Computed values

- Ge2SSe [Cm]: LAK (remark: doubtful) me* 0.27 m0
- ZnHgHf2O6 [No. 155], superlattice, 1/1 stacking: mBJ me* 0.53 m0
- ScGaIn2O6 [P-6m2], 1 + 1 superlattice: PBEsol me* 0.24 m0
- ZnCdHg2S4 [No. 6], superlattice, 2/2 stacking: PW91 me* 0.07 m0
- ordered WS1.5Se0.5 [No. 156]: LDA me* 0.48 m0
- half-Heusler TiNiSi: PBEsol me* 0.84 m0
- ordered Mg0.5Cd0.5Te [No. 115]: PBEsol me* 0.12 m0
- Sc2TaNbO8 [Cmmm], 1 + 1 superlattice: PBE me* 0.94 m0
- SiGeN2O [No. 8], superlattice, 1/1 stacking: PBE me* 0.47 m0
- HfSnCl8 [No. 3], superlattice, 1/1 stacking: r2SCAN+D3(BJ) me* 2.78 m0
- LaYBr6 [No. 174]: PBE me* 1.91 m0
- HfZrSn2S6Se2 [No. 156], superlattice, 1/1 stacking: rev-vdW-DF2 me* 0.55 m0
- SrZn2N2 [No. 164]: GLLB-SC me* 0.14 m0
- Cd2Zn2Se2TeS [No. 156], superlattice, 1/1 stacking: PBE me* 0.09 m0
- ScInB2N4 [No. 156], superlattice, 1/1 stacking: PBEsol me* 0.39 m0
- A-type Sc2O3: PBEsol me* 0.92 m0